1. alpha-Bi2Se3, Ag incorporated on the Bi sublattice: DD-RSH-CAM minimum Ag–Se interatomic distance in charge state -2 2.62 Å, Ag displacement from the ideal lattice site, charge state -2 1.02 Å